DFT results

With r²SCAN, we obtain for a (110)-oriented cubic NiBi₁₂O₂₀ surface (#197) (terminated by a half layer of Bi, with 3 O beneath) a tensile surface stress averaged over directions of -0.2 N/m. With HSE06, we obtain for a (111)-oriented elpasolite YNaCs₂Cl₆ surface (terminated by a half layer of Na, with CsCl₃ beneath, from the bulk band edges) an electron affinity of 0.37 eV. Calculations on a (010)-oriented orthorhombic RhMg₂Ca surface (#62) (Mg-terminated, with CaRh beneath) with r²SCAN yield a work function of 3.26 eV. Calculations on the (1-10) surface of AgP15 (P-1) (ending in P over 2 P, 2 P, P and P, from the bulk band edges) with HSE06 yield an ionization energy of 5.73 eV. Calculations on a (101)-oriented orthorhombic Hg₂Rb surface (#74) (Rb-terminated, with 2 Hg beneath) with r²SCAN yield an outer atoms move out from slab middle (Rb) of -0.12 Å. Calculations on rhombohedral ZrNa₂I₆ (#148) with r²SCAN+rVV10 yield a layer electron affinity of 4.48 eV, a layer thickness between outermost nuclei of 3.42 Å, a layer strain when freed of 0.2 %, a layer spacing in the crystal of 6.76 Å and a shortest contact between layers of 4.17 Å. With r²SCAN+rVV10, we obtain for the (010) surface of Au3F8 (P21/c) (ending in F over Au) a tensile surface stress averaged over directions of 0.0 N/m. With r²SCAN+rVV10 with HSE06 band edges, we obtain for chlorine on the sulfur site in rhombohedral P₂TeS₆ (#146) (9b site (-0.01, 0.31, 0.97), under growth conditions most favorable to the defect) a formation energy with Fermi level at valence band top (charge +1) of -0.09 eV, a formation energy with Fermi level at valence band top (charge 0) of 1.00 eV and a formation energy with Fermi level at valence band top (charge -1) of 2.27 eV. Calculations on the (110) surface of AgSiTeO6 (C2/c) (ending in Si over 2 O (out of TeO2), O, O, Te (out of TeO2) and Ag2O4) with r²SCAN yield an empty surface states below conduction bottom of 0.41 eV and a tensile surface stress averaged over directions of -0.4 N/m. With r²SCAN with HSE06 band edges, we obtain for a vacancy on the uranium sublattice in tetragonal ULi₄O₅ (#87) a transition level above valence band (-1/-2) of 2.40 eV, a transition level below conduction band (-1/-2) of 1.63 eV, a transition level above valence band (-2/-3) of 2.69 eV, a transition level below conduction band (-2/-3) of 1.35 eV, a transition level above valence band (-3/-4) of 3.18 eV and a transition level below conduction band (-3/-4) of 0.85 eV. With r²SCAN+rVV10, we obtain for monoclinic BiAsO₃ (#14) a layer ionisation energy of 6.01 eV, a layer electron affinity of 1.98 eV, a layer thickness between outermost nuclei of 4.35 Å, a layer spacing in the crystal of 6.17 Å and a shortest contact between layers of 2.82 Å. Calculations on a neutral O vacancy in Li2O2 (C2/m) (O-rich) with r²SCAN yield a defect formation energy of 0.80 eV. With r²SCAN with HSE06 band edges, we obtain for cerium on the zirconium site in triclinic ZrMg₄N₄ (#2) a unpaired electrons (charge +3) of 1, a unpaired electrons (charge +2) of 0.00, a unpaired electrons (charge +1) of 1 and a unpaired electrons (charge 0) of 0.00. Calculations on nitrogen on the selenium site in orthorhombic CuYCaTeSe₂ (#63) (in the growth environment that most promotes this defect) with r²SCAN+rVV10 with HSE06 band edges yield a formation energy with Fermi level in mid gap of 2.20 eV. With r²SCAN+rVV10, we obtain for monoclinic SnBa₆O₂ (#12) a computed layer band gap of 0.00 eV. With r²SCAN, we obtain for a (11-20)-oriented rhombohedral GaZn₂PtSc₄ surface (#166) (GaZn2PtSc4-terminated, with GaZn2PtSc4 beneath) a tensile surface stress averaged over directions of 1.6 N/m. Experiment gives SiC (6H, P63mc) a defect level below the conduction band of 0.085 eV (for P, donor, shallower of two levels) and a defect level below the conduction band of 110 meV (for P, donor, cubic sites, electrical measurements). With HSE06, we obtain for phosphorus on the silicon site in 6H-SiC (#186) (Wyckoff site 2b, x = 1/3, y = 2/3, z = 0.83) (remark: further charges may be stable) a transition level above valence band (+1/0) of 2.83 eV and a transition level below conduction band (+1/0) of 0.08 eV. With r²SCAN, we obtain for a (111)-oriented full-Heusler AlMnCo₂ surface (terminated by a half layer of Mn, with Co beneath) a moment within spheres of topmost atoms (Mn) of 3.79 μB and a moment within spheres of topmost atoms (Co) of 1.54 μB. Calculations on the (111) surface of orthorhombic GeS2 (Fdd2) (ending in S over S and 2 S, from the bulk band edges) with r²SCAN+rVV10 yield an electron affinity of 3.75 eV. With r²SCAN with HSE06 band edges, we obtain for interstitial fluorine in orthorhombic ZnAgNaF₄ (#74) (remark: Its formation energy is below zero at every Fermi level, so either the crystal takes up this defect in bulk, or a competing phase that would limit it isn't listed) a zero phonon line (electron capture at charge 0) of 1.16 eV, a relaxation energy (electron capture at charge 0) of 0.99 eV, a mean phonon energy (electron capture at charge 0) of 46 meV, a lower bound on the Huang Rhys factor (electron capture at charge 0) of 21.4 and a classical barrier to nonradiative capture (electron capture at charge 0) of 0.01 eV. Calculations on a randomly mixed alloy of Fe₀.₅Mn₀.₅Pd (#123) with r²SCAN yield a mean sizes of spin moments in atomic spheres (Fe) of 3.30 μB, a mean sizes of spin moments in atomic spheres (Mn) of 4.08 μB and a mean sizes of spin moments in atomic spheres (Pd) of 0.36 μB. Calculations on the (001) surface of AgCuGeSe3 (Cc) (ending in 2 Se over Se) with r²SCAN yield a work function of 6.08 eV. Calculations on a vacancy on the yttrium sublattice in trigonal AlYTeO₆ (#163) with r²SCAN with HSE06 band edges yield a transition level above valence band (-2/-3) of 2.43 eV and a transition level below conduction band (-2/-3) of 3.20 eV. With r²SCAN+rVV10, we obtain for C12H12Eu2O16 (P-1) an energy of formation of -1.14 eV/atom.